DFT results

formula, space group, functional, CBM effective mass [m0]
PPdY, "F-43m, cubic", HSE06, 0.41
Hg4Se4TeZn, "I-4m2, tetragonal", HISS, 0.04
AlAsBa2O6, "Fm-3m, cubic", HSEsol, 0.26
CaBi2O6, P-31m, r²SCAN, 0.37